r2SCAN run on HfZr5C6 (space group C2/m), (010) surface, ending in Zr2C2 over HfZrC2 finished: C surface-atom displacement along the outward normal, referenced to the slab center = -0.09 Å, Zr surface-atom displacement along the outward normal, referenced to the slab center = -0.14 Å
r2SCAN+rVV10 run on β-V2O5 (space group P21/m), (001) surface, ending in half a plane of O over O finished: O surface-atom displacement along the outward normal, referenced to the slab center = 0.00 Å
r2SCAN run on LaAsS3 (space group Pna21), (010) surface, ending in S over 2 S finished: S surface-atom displacement along the outward normal, referenced to the slab center = 0.30 Å
r2SCAN run on SrNi2B2 (space group Cmcm), (111) facet, B termination above Ni finished: B surface-atom displacement along the outward normal, referenced to the slab center = -0.16 Å
r2SCAN run on TlH2PO4 (thallium(I) dihydrogen phosphate) (space group P21/c), (001) facet, O termination above H, O and Tl finished: O surface-atom displacement along the outward normal, referenced to the slab center = 0.03 Å
r2SCAN run on CaAg4 (space group I4/m), (101) surface, ending in half a plane of Ca over Ag finished: Ca surface-atom displacement along the outward normal, referenced to the slab center = -0.05 Å
r2SCAN run on Zn3P2S8 (space group P-4n2), (111) facet, 4 S termination above 3 Zn finished: S surface-atom displacement along the outward normal, referenced to the slab center = 0.07 Å
r2SCAN run on Ag3(NO3)2(N3) (space group Cmc21), (110) facet, O termination above O, N (out of AgNO), AgO (out of AgNO) and AgNO2 finished: O surface-atom displacement along the outward normal, referenced to the slab center = 0.00 Å
r2SCAN+rVV10 run on AgBSe2 (space group P-1), (01-1) surface, ending in Se over B and Ag finished: Se surface-atom displacement along the outward normal, referenced to the slab center = 0.02 Å
r2SCAN+U run on V2SiO4 (space group Pnma), (110) facet, 2 O termination above SiO finished: O surface-atom displacement along the outward normal, referenced to the slab center = -0.41 Å
r2SCAN run on LaFe2Ge2 (space group I4/mmm), (001) facet, half a layer of La termination above Ge finished: La surface-atom displacement along the outward normal, referenced to the slab center = -0.24 Å
r2SCAN run on Y2PdSi3 (space group Fmmm), (111) facet, 2 Si termination above 2 Y finished: Si surface-atom displacement along the outward normal, referenced to the slab center = -0.13 Å
r2SCAN run on MgNi2O4 (space group I41/a), (101) facet, half a layer of Ni termination above Mg finished: Ni surface-atom displacement along the outward normal, referenced to the slab center = -0.07 Å
r2SCAN run on Sc6NbO12 (space group R-3), (0001) surface, ending in 3 O over 3 O and 3 Sc finished: O surface-atom displacement along the outward normal, referenced to the slab center = -0.11 Å
r2SCAN run on BaP2O6 (space group P21/c), (001) surface, ending in O over P finished: O surface-atom displacement along the outward normal, referenced to the slab center = -0.03 Å
r2SCAN+rVV10 run on Cs3SbS3 (space group P213), (210) facet, Cs termination above 2 S finished: Cs surface-atom displacement along the outward normal, referenced to the slab center = 0.26 Å
r2SCAN run on Mn3Co4Ga (space group I4/mmm), (101) surface, ending in half a plane of Ga over Co finished: Ga surface-atom displacement along the outward normal, referenced to the slab center = -0.07 Å
r2SCAN run on CdAsP (space group I212121), (011) facet, half a layer of Cd termination above As finished: Cd surface-atom displacement along the outward normal, referenced to the slab center = -0.58 Å
r2SCAN+rVV10 run on Ba2InAlSe5 (space group Cmc21), (100) facet, Ba2InAlSe5 termination above Ba2InAlSe5 finished: In surface-atom displacement along the outward normal, referenced to the slab center = -0.61 Å, Al surface-atom displacement along the outward normal, referenced to the slab center = -0.58 Å
r2SCAN run on Ta14AuS2 (space group R-3), (0001) surface, ending in Ta3S over Ta finished: S surface-atom displacement along the outward normal, referenced to the slab center = 0.25 Å, Ta surface-atom displacement along the outward normal, referenced to the slab center = -0.20 Å
r2SCAN run on Ca4ZrN4 (space group P-1), (2-21) facet, Ca4ZrN4 termination above Ca4ZrN4 finished: Zr surface-atom displacement along the outward normal, referenced to the slab center = -0.06 Å
r2SCAN run on YScS3 (space group Pnma), (121) facet, S termination above 2 S finished: S surface-atom displacement along the outward normal, referenced to the slab center = -0.11 Å
r2SCAN run on gamma-brass Au5Zn8, (110) facet, AuZn termination above Au2Zn2 finished: Zn surface-atom displacement along the outward normal, referenced to the slab center = 0.30 Å, Au surface-atom displacement along the outward normal, referenced to the slab center = -0.26 Å
r2SCAN run on C15 NaAu2, (110) facet, half a layer of Au termination above NaAu finished: Au surface-atom displacement along the outward normal, referenced to the slab center = -0.19 Å
r2SCAN run on Sr2Pb2EuCu3O8 (space group P4/mmm), (101) facet, half a layer of Eu termination above PbO finished: Eu surface-atom displacement along the outward normal, referenced to the slab center = -0.15 Å
r2SCAN run on Eu5Pb3 (space group I4/mcm), (110) facet, half a layer of Eu2Pb2 termination above 2 Eu finished: Eu surface-atom displacement along the outward normal, referenced to the slab center = 0.03 Å, Pb surface-atom displacement along the outward normal, referenced to the slab center = -0.28 Å
r2SCAN run on epsilon-diiron nitride (space group P-31m), (10-10) facet, Fe2N termination above Fe2N and Fe2N finished: Fe surface-atom displacement along the outward normal, referenced to the slab center = -0.19 Å, N surface-atom displacement along the outward normal, referenced to the slab center = 0.04 Å
r2SCAN run on Na4P4O8N4H4·2H2O (space group C2/c), (11-1) facet, H (out of PONH3) termination above OH (out of NaO2NH2), H (out of NaO2H), O, NaO2 (out of NaO2H), NaONH (out of NaO2NH2), PH, Na, PONH2 (out of PONH3) and NaPO finished: H surface-atom displacement along the outward normal, referenced to the slab center = 0.20 Å
r2SCAN run on Sr5Cu2O8 (space group I4/mmm), (101) facet, half a layer of O termination above 2 Sr finished: O surface-atom displacement along the outward normal, referenced to the slab center = -0.22 Å
r2SCAN run on LaPd4In2 (space group I4/mmm), (101) facet, half a layer of La termination above In finished: La surface-atom displacement along the outward normal, referenced to the slab center = -0.54 Å
r2SCAN+rVV10 run on K2AgTaS4 (space group Fddd), (001) facet, K termination above 2 S finished: K surface-atom displacement along the outward normal, referenced to the slab center = -0.14 Å
r2SCAN+rVV10 run on PBr7 (phosphorus heptabromide) (space group Pnma), (111) facet, Br termination above Br and 2 Br finished: Br surface-atom displacement along the outward normal, referenced to the slab center = 0.00 Å